When LaAgOSe [P3m1] is calculated with MACE-MPA-0 (machine-learned potential) (remark: doubtful; without LO-TO splitting), the top zone-centre optical mode is 238 cm-1. We ran DFT (PBE) on NbZr2CN2 [P3m1] and found that its formation energy is -1.34 eV/atom.